Compound; Space group; Case; Functional; Result
Ca3CuN2O; P4/mmm; +3% uniaxial strain along [001], other dimensions held; DFT-r2SCAN; "nearest-neighbor distance averaged over all atoms 2.161 angstrom; shortest Ca–neighbor distance in the first coordination shell 2.403 angstrom; d_max from Ca to its first coordination shell 2.577 angstrom"
orthorhombic Zr5Tl; Amm2; -; DFT-r2SCAN; average volume per atom 23.2 Å3/atom